Calculated properties

| formula | symmetry | case | functional | remark | result |
|---|---|---|---|---|---|
| cubic CuCr₂O₄ | Fd-3m | neutral interstitial O, 28 atoms per supercell | SOGGA | - | density of states within about 0.4 eV of the Fermi level 0.505 states/eV per atom; spin polarisation near the Fermi level 97.95 %; net spin moment of the cell 20 μB; largest spin moment on one atom 2.644 μB |
| L12 Pt3Sn | Pm-3m | Si substituting for Sn, 12.5% Si | rev-vdW-DF2 | - | density of states within about 0.4 eV of the Fermi level 0.365 states/eV per atom |
| trigonal AuCu₅Sn₃Bi₃ | P3m1 | neutral antisite Au on the Cu sublattice (site 1 of 5), 36 atoms per supercell | HSE06 hybrid DFT | - | density of states within about 0.4 eV of the Fermi level 0.343 states/eV per atom |
| tetragonal Hf₆VCN₆ | I4/mmm | - | MS-B86bl | - | density of states within about 0.4 eV of the Fermi level 0.365 states/eV per atom |
| tetragonal Sc₂ZnGa | P4/mmm | substitutional Pb on the Ga site, substituted fraction x = 1/8 | DFT-LDA | - | density of states within about 0.4 eV of the Fermi level 0.665 states/eV per atom |
| monoclinic Sc₈GaB₁₈ | C2/c | dopant pair: middle | HSE06 hybrid DFT | - | density of states within about 0.4 eV of the Fermi level 0.204 states/eV per atom |
| monoclinic Mg₂Pd₅Au₅ | C2/m | - | vdW-DF-C09 | - | density of states within about 0.4 eV of the Fermi level 0.381 states/eV per atom |
| BaAu2Sn | P63/mmc | Pb substituting for Sn, 1 in 8 | DFT (PBEsol) | - | density of states within about 0.4 eV of the Fermi level 0.507 states/eV per atom |
| tetragonal Mg₄SnSb | P4/mmm | - | r2SCAN+rVV10 | doubtful | density of states within about 0.4 eV of the Fermi level 0.371 states/eV per atom |
| fluorite-type PtAl2 | Fm-3m | Au substituting for Al, 1 in 16 | HSE06 hybrid DFT | - | density of states within about 0.4 eV of the Fermi level 0.337 states/eV per atom |
| hexagonal AuCu₆Sn₅ | P-6m2 | - | optB88-vdW | - | density of states within about 0.4 eV of the Fermi level 0.364 states/eV per atom |
| trigonal Ta₂Nb₃VC₃ | P3m1 | neutral vanadium vacancy, 36 atoms per supercell | r2SCAN meta-GGA | - | density of states within about 0.4 eV of the Fermi level 0.431 states/eV per atom |